## Co-Pd-Au compound CoPd₃Au (Cm, #8)
DFT-r2SCAN results
formation energy: -0.02 eV per atom

## YbSi₂O₂N₂ (P1, #1)
DFT-r2SCAN results
formation energy: -2.26 eV per atom

## lanthanum tantalum vanadium germanide LaTaVGe₂ (I4̄m2, #119)
DFT-r2SCAN results
formation energy: -0.57 eV per atom

## potassium thallium mercury fluoride KTlHg₂F₈ (P2/m, #10)
DFT-r2SCAN results
formation energy: -1.98 eV per atom

## La3Pd8Ag (R3m)
DFT-r2SCAN results
formation energy: -0.74 eV per atom

## CrCo2Pd6 (Fmmm)
DFT-r2SCAN results
formation energy: -0.07 eV per atom

## Li4CeY3S8 (R-3m)
DFT-r2SCAN results
formation energy: -2.10 eV per atom

## Ti8PdSi2Bi4 (I-42m)
DFT-r2SCAN results
formation energy: -0.48 eV per atom

## HfNbSi (P4/nmm)
DFT-r2SCAN results
formation energy: -0.74 eV per atom

## Tl3FeF6 (P21/c)
r2SCAN+U results
formation energy: -2.25 eV per atom

## Ti-Mn-Ni-Al compound Ti₃MnNi₂Al₃ (P6̄2m, #189)
DFT-r2SCAN results
formation energy: -0.39 eV per atom

## RbSmGeS₄ (P2₁/m, #11)
r2SCAN+rVV10 results
formation energy: -1.49 eV per atom

## sodium phosphide NaP₁₅ (P1̄, #2)
r2SCAN+rVV10 results
formation energy: -0.10 eV per atom

## europium iridium hydride Eu₂IrH₅ (I4mm, #107)
DFT-r2SCAN results
formation energy: -0.68 eV per atom

## Pr2ReC2 (Pnma)
DFT-r2SCAN results
formation energy: -0.36 eV per atom

## Na4GaIr3S8 (R-3m)
DFT-r2SCAN results
formation energy: -0.91 eV per atom